Simulation summary

gas-phase ion-pair formation e⁻ + CoCp(CO)(N2) → CoCp(N2)⁻ + CO⁺ + e⁻; r²SCAN-D4//ωB97X-D3(BJ) (remark: not checked against measurements; the double hybrid and the other functionals disagree; a ground state's spin is unsure); E_th (thermochemical, 0 K): 14.77 eV
gas-phase dissociative electron attachment e⁻ + Hf(vinyl)4 → Hf(vinyl)3 + C2H3⁻; B2GP-PLYP-D3(BJ)//ωB97X-D3(BJ) (remark: not checked against measurements); E_th (thermochemical, 0 K): 3.20 eV
gas-phase dissociative ionization e⁻ + SiEt2Cl2 → SiEt2Cl + Cl⁺ + 2 e⁻; B2GP-PLYP-D3(BJ)//ωB97X-D3(BJ) (remark: not checked against measurements); E_th (thermochemical, 0 K): 17.78 eV
gas-phase dissociative ionization e⁻ + Zr(MeCp) → Zr⁺ + MeCp + 2 e⁻; PBE0-D3(BJ)//ωB97X-D3(BJ) (remark: not checked against measurements; a ground state's spin is unsure; an atom's spin-orbit lowering may be too small); E_th (thermochemical, 0 K): 10.67 eV